DFT-r2SCAN gives UTa2O8 (space group C2/m) a hole effective mass at 9° from the normal to the bc plane of 2.6 m₀, an effective mass of holes in the b direction of 5.4 m₀ and a hole eff. mass (9° from c) of 6.4 m₀. DFT-r2SCAN gives orthorhombic Sr$_2$AlGe$_3$ (space group Fmmm) a density of electronic states at ε$_F$ of 0.44 per eV per atom. DFT-r2SCAN predicts that tetragonal Ca$_2$NbPt$_3$Si$_4$ (space group P$\bar{4}$m2) has a ΔE$_f$ of -0.89 eV/atom. DFT-r2SCAN predicts that monoclinic BiGeF$_7$ (space group P2$_1$) has a K$_0$ of 42 GPa. r2SCAN shifted to the HSE06 gap gives monoclinic KUO$_3$I (space group P2$_1$/m) a calculated onset–gap separation (E$_{onset}$ − E$_{gap}$) of 0.06 eV, an optical absorption edge at 10 μm⁻¹ (direct transitions only) of 2.74 eV, a direct contribution to the absorption coefficient at 589 nm of 0.00 per μm and a limiting efficiency of a 0.5-micrometre-thick solar cell based on the direct absorption spectrum of 10.2 %. r2SCAN+rVV10 shifted to the HSE06 gap predicts that triclinic In$_2$SiS$_3$ (space group P$\bar{1}$) has a RI at 589 nm (vibration direction 33° from a) of 3.06, a refractive index (589 nm, 39° from c) of 3.25 and a refractive index (589 nm, 52° from c) of 3.90. DFT-r2SCAN gives monoclinic CaMg$_3$Ga$_2$ (space group C2/m) an ε$_2$ at 0.5 eV excluding the intraband (Drude) term of 45, an ε$_2$ at 0.75 eV excluding the intraband (Drude) term of 35, an ε$_2$ at 1 eV excluding the intraband (Drude) term of 35, an ε$_2$ at 1.25 eV excluding the intraband (Drude) term of 36, an ε$_2$ at 1.5 eV excluding the intraband (Drude) term of 28 and an ε$_2$ at 2 eV excluding the intraband (Drude) term of 23. r2SCAN+SOC predicts that Cs3CdGe2Br9 (space group P-3m1) has a spin splitting of the valence band of 0.00 meV, a valence-band spin-splitting coefficient α of 0.00 eV Å, a spin-orbit-induced spin splitting in the conduction band of 0.00 meV and a k-linear conduction-band spin-splitting coefficient of 0.00 eV Å.